First-principles data

compound; space group; theory; remark; ΔE_mix vs. Imm2 CdHg6SeTe6 and Imm2 CdHg6SeS6 [meV/atom]
monoclinic Hg6CdSeTe4S2; Cm; r²SCAN+D3(BJ)-ATM+SOC; doubtful: it includes the strain energy of another functional's geometry; 10.15